- CaMgSnO4(001) surface (Imma), outermost layer Ca, subsurface 2 O, from the bulk band edges: HSE06 CBM depth below vacuum 1.59 eV
- ZrNbTe4 (P2/m): r2SCAN+rVV10 bulk interlayer spacing 6.78 Å, distance of closest approach between atoms of different layers 3.84 Å
- WOF3(001) surface (P212121), outermost layer half a layer of F, subsurface W, OF, OF, W, 4 F and W, from the bulk band edges: r2SCAN+U ionization potential 7.73 eV
- Al2Te5 (C2/m), interstitial H, in the growth that favours it most: r2SCAN+rVV10 with HSE06 band edges formation energy for EF in the middle of the band gap 1.20 eV
- YCo5Si3 (P63/m): r2SCAN net spin moment 0.16 Bohr magnetons per atom
- pyrochlore Lu2Sn2O7, H_i defect, at the chemical potential limit most favorable to the defect: r2SCAN with HSE06 band edges formation energy for EF in the middle of the band gap 0.78 eV
- orthorhombic LaGaO3, Ga_La defect: r2SCAN with HSE06 band edges zero-phonon energy for hole capture at a centre of charge -2 3.46 eV, relaxation energy for hole capture in charge state -2 1.60 eV, mean phonon energy Eph for capture of a hole by the -2 charge state 36 meV, lower-bound estimate of the Huang–Rhys parameter S for hole trapping in charge state -2 44.4, classical barrier for nonradiative hole capture in charge state -2 0.54 eV, peak photon energy emitted if hole capture by the -2 charge state is radiative 1.86 eV
- Nb3WIr4 (Pmmm), neutral W vacancy, W-rich: r2SCAN E_f (unrelaxed) 2.64 eV, change in net magnetic moment 0.0 μB
- AgCd2InSe4 (I-42m), In_Cd defect: HSE06 transition level ε(0/+) measured from the VBM 1.18 eV, transition level ε(0/+) measured down from the CBM 0.01 eV
- MgCdTe2 (P-4m2), (001) surface, ending in half a plane of Cd over Te, from the bulk band edges: r2SCAN+rVV10 ionization potential 5.73 eV
- V2SiO5(011) surface (Fddd), outermost layer half a layer of V, subsurface O: r2SCAN+U magnetic moment within the atomic spheres of the uppermost V atoms 1.32 μB
- Mg8Ir2Au(010) surface (C2/m), outermost layer Mg8Ir2Au, subsurface Mg8Ir2Au: r2SCAN displacement of surface iridium atoms away from the middle of the slab -0.18 Å, displacement of surface gold atoms away from the middle of the slab -0.39 Å
- MgCd7Te8 (F-43m), Cd on Te's site, site 16e at 0.62 0.62 0.62: r2SCAN+rVV10 with HSE06 band edges transition level ε(+/2+) measured from the VBM 0.95 eV, transition level ε(+/2+) measured down from the CBM 0.81 eV, transition level ε(0/+) measured from the VBM 0.98 eV, transition level ε(0/+) measured down from the CBM 0.78 eV, transition level ε(−/0) measured from the VBM 1.60 eV, transition level ε(−/0) measured down from the CBM 0.16 eV
- luzonite-type InGa3N4, V_N^{0} defect, N-rich: r2SCAN E_f (unrelaxed) 2.62 eV
- Cd2SeS (P3m1), H_i defect: HSE06 transition level ε(0/+) measured from the VBM 1.71 eV, transition level ε(0/+) measured down from the CBM 0.02 eV
- Mn2FeB2(201) surface (P4/mbm), outermost layer B, subsurface Mn: r2SCAN surface energy σ 2.62 J/m²
- YNi2Ge2(101) surface (I4/mmm), outermost layer half a layer of Y, subsurface Ni: r2SCAN direction-averaged surface stress (tensile positive) 0.9 N/m
- Zr3Ru4Sb(01-12) surface (R-3m), outermost layer half a layer of Zr, subsurface 2 Ru: r2SCAN direction-averaged surface stress (tensile positive) 1.5 N/m
- m-ZrO2, Ge_Zr–Sr_Zr complex: r2SCAN (remark: the host may rearrange around Ge_Zr–Sr_Zr(+1); a lower state of Ge_Zr–Sr_Zr(+1) may be missing; the host may rearrange around Ge_Zr–Sr_Zr(0)) transition level ε(0/+) measured from the VBM -0.05 eV
- Sr2TiO3F2 (P4/nmm), F_O defect, Wyckoff 4f, x = 0.75, y = 0.25, z = 0.29: r2SCAN with HSE06 band edges (remark: further charges may be stable) full width at half maximum of the emission band at 300 K for hole capture at charge 0 0.67 eV
- SrGa2O4 (P21/c), N_O defect, atomic position 4e: 0.45, 0.14, 0.47: r2SCAN with HSE06 band edges transition level ε(2+/3+) measured from the VBM 0.44 eV, transition level ε(2+/3+) measured down from the CBM 4.09 eV, transition level ε(+/2+) measured from the VBM 1.34 eV, transition level ε(+/2+) measured down from the CBM 3.19 eV, transition level ε(0/+) measured from the VBM 1.96 eV, transition level ε(0/+) measured down from the CBM 2.57 eV
- RhSbO4(101) surface (I41md), outermost layer half a layer of Sb, subsurface O: r2SCAN averaged surface energy E_surf 1.71 J/m², azimuthally averaged mean surface stress (tensile > 0) 1.4 N/m
- VPt3 (Pm-3m), (110) surface, ending in half a plane of VPt over 2 Pt: r2SCAN surface energy σ 2.32 J/m²
- dreyerite (BiVO4), (110)-oriented surface, outermost layer 2 O, subsurface BiV: r2SCAN bulk CBM minus lowest unoccupied surface-state energy 0.16 eV, direction-averaged surface stress (tensile positive) 1.0 N/m